Computed values

* gaseous Hf(OMe)4(OMe2)⁺, doublet, rearranged, cation of: (dimethyl ether)tetramethoxohafnium: ωB97X-D3(BJ) q_Hirshfeld(Hf) 0.85 e, Hirshfeld spin population on the Hf atom 0.01